DFT results

Within HSE06 hybrid DFT, SrPdSn3 [I4mm] (r2SCAN structure) is found to have a mean Fermi velocity vF of 9.19 ×10⁵ m/s.